First-principles data

At the r2SCAN+D3(BJ) level, fluorine replacing oxygen (site 1 of 4) in CdSn5O6 (space group Pmm2) (1 in every 12 substituted) shows a density of states within about 0.4 eV of the Fermi level of 0.093 states/eV per atom.